DFT results

polar orthorhombic (Pca21) Hf0.5Zr0.5O2 with Ca on 6.25% of the cation sites and Ta on 12.5% of the cation sites (stress-free, one quasi-random Hf13Zr13Ta4Ca2O64 cell, uniform polarization reversal with the polar and spacer layers swapping roles) was studied in r2SCAN+rVV10 (remark: this method missed its lab check; real films switch at far lower fields), where its intrinsic coercive field from the path's steepest slope (forward) equals 9.6 MV/cm and its intrinsic coercive field from the path's steepest slope (backward) equals 10.3 MV/cm.
polar orthorhombic (Pca21) Hf0.5Zr0.5O2 with Zn on 3.12% of the cation sites and compensating vacancies on 1.56% of the O sites ((111) film at -2% biaxial strain, one quasi-random Zr16Hf15ZnO63 cell, uniform polarization reversal through the tetragonal structure) was studied in r²SCAN (remark: the same calculation in r2SCAN+rVV10 missed its lab check; the tetragonal structure is distorted; real films switch at far lower fields), where its intrinsic coercive field from the path's steepest slope (forward) equals 12.6 MV/cm and its intrinsic coercive field from the path's steepest slope (backward) equals 8.0 MV/cm.
In-doped polar orthorhombic ZrO2 (Pca2₁) with In on 6.25% of cation sites and charge-compensating vacancies on 1.56% of O sites ((111) film at +2% biaxial strain, one quasi-random Zr30In2O63 cell, uniform polarization reversal with the polar and spacer layers swapping roles) was studied in DFT-LDA (remark: the same calculation in r2SCAN+rVV10 missed its lab check; real films switch at far lower fields), where its intrinsic coercive field from the path's steepest slope (forward) equals 6.2 MV/cm and its intrinsic coercive field from the path's steepest slope (backward) equals 6.0 MV/cm.
Within DFT-LDA, polar o-HfO2 co-doped on the cation sublattice with La (6.25%) and Nb (6.25%) ((001) film at -2% biaxial strain, one quasi-random Hf28La2Nb2O64 cell, uniform polarization reversal through the tetragonal structure) (remark: the same calculation in r2SCAN+rVV10 missed its lab check; real films switch at far lower fields) is found to have an intrinsic coercive field from the path's steepest slope (forward) of 12.1 MV/cm and an intrinsic coercive field from the path's steepest slope (backward) of 13.5 MV/cm.